Simulation summary

AlB2-type hafnium diboride, [11-20] axis strained by +3%, remaining dimensions unchanged by DFT (PBEsol) → density of states within about 0.2 eV of the Fermi level 0.100 states/eV per atom, energy relative to the unstrained cell 16.00 meV/atom, uniaxial stress, positive in tension 17.12 GPa
B20 chromium monosilicide by LAK → density of states within about 0.2 eV of the Fermi level 0.928 states/eV per atom